Crystal, Space group, Case, Theory, Remark, Highest Γ-point phonon frequency [cm^-1], measured
intermetallic LaAuGa2, R-3m, -1.5% biaxial strain parallel to (0001), DFT-PBEsol, without LO-TO splitting, 193, -
enargite-type copper(I) tetrathiophosphate, -, "(001) in-plane biaxial strain of +1.6%, no out-of-plane cell relaxation", DFT-PBEsol, without LO-TO splitting, 471, "unstrained Cu3PS4 (Pmn21): highest zone-centre phonon = 539 cm⁻¹ (298 K, A' mode, IR and Raman)"
calcium zirconium tin nitride (Ca2ZrSnN4), P2/m, under 6 GPa pressure, DFT-PBEsol, without LO-TO splitting, 630, -
BaCa3Se4, P4/mmm, at 8 GPa, DFT-PBEsol, without LO-TO splitting, 276, -